Calculated properties

| formula | case | functional | remark | log10 γ (reaction probability per gas-phase collision with the surface, no blocking by the layer, 300 °C) |
|---|---|---|---|---|
| the reaction RuCp2* → Ru(cyclo[CCHCHCHCH])(Cp)* + H* on Ru(10-15) precovered with 8.9 CO per nm² | 1.69 nm² cell | harmonic transition-state theory on r²SCAN+rVV10//rev-vdW-DF2 | the same calculation in rev-vdW-DF2 missed its lab check on clean surfaces' barriers; any barrier to entering the layer is left out; may be too fast, as any rise to the separated fragments isn't counted | 0.0 |